Computed values

[HSE06] silver cadmium indium sulfide AgCd2InS4 [I-42m], (110) face, terminated by Cd2S2 over AgInS2, from the bulk band edges: E_vac − E_CBM = 4.8 eV
[HSE06] barium lanthanum cobalt sulfide BaLa2CoS5 [I4/mcm], (001) face, terminated by half a layer of S over La2S, from the bulk band edges: E_vac − E_CBM = 4.1 eV
[r2SCAN+U] ordered Rb0.5Na3.5CoO3 [C2/m], (001) face, terminated by half a layer of Rb over NaO, from the bulk band edges: E_vac − E_CBM = 0.5 eV
[HSE06] cesium terbium sulfide CsTbS2 [R-3m], (10-11) face, terminated by half a layer of Cs over S, from the bulk band edges (remark: 4f levels left out): E_vac − E_CBM = 1.6 eV